Simulation summary

When the gas-phase oxidative addition Ir(MeCp) + CH4 → IrH(MeCp)(CH3) is calculated with r2SCAN-D4//ωB97X-D3(BJ) (remark: the same calculation in ωB97M-V missed its lab check on activation energies; DFT didn't confirm the whole path; strong spin-orbit coupling is left out), the enthalpy of the activated complex at 298 K relative to the separated-reactant asymptote (triplet route, elementary step 2 of 2) is -76.2 kJ mol⁻¹.